formula; case; method; remark; segregation energy from its most stable site in bulk Rh (negative if bound) (most stable site) [eV]
Mn at the Σ3 (112)[1-10] symmetric tilt grain boundary in fcc Rh; 1.41 solute atoms per nm²; RPBE; "the same calculation in r2SCAN missed its lab check; the solute's site lies off the boundary plane"; -0.03